DFT results

sodium hydride (P63/mmc) by r²SCAN+D4 → mean electronic relative permittivity 2.887, long-wavelength refractive index (mean over directions) 1.699, birefringence (extraordinary less ordinary index) -0.021 [experimental value: NaH (B1, Fm-3m): refractive index = 1.47 (at 589 nm)]
BeHgCd2S4 (R3m), on the lattice of BeHgZn2S4 by PBEsol (remark: doubtful) → mean electronic relative permittivity 7.024, long-wavelength refractive index (mean over directions) 2.650
KVCl6 (R-3) by r2SCAN (remark: doubtful) → mean electronic relative permittivity 4.904, long-wavelength refractive index (mean over directions) 2.215
Cs2CdS2 (Ibam), +0.8% biaxial strain in the (010) plane by r²SCAN+D3(BJ)-ATM → mean electronic relative permittivity 3.747, long-wavelength refractive index (mean over directions) 1.936